Computed values

crystal	case	method	average outward relaxation of the first-neighbor shell around the defect [Å]	largest displacement of a host atom [Å]
cubic ZrN	neutral missing Zr atom, cell size N_atoms = 54	DFT-PBE	0.085	0.085